Calculated properties

[GGA-PBEsol] Ge3Si (P-6m2): cell length a = 3.966 Å, c = 13.01 Å, D_calc = 4.610 g/cm3, mean nearest-neighbour distance = 2.418 Å
[HSE] GeSb2Se2Te2, sheet (remark: doubtful: the step to a band edge, which was taken from another method's bands, may not hold here): IP = 5.76 eV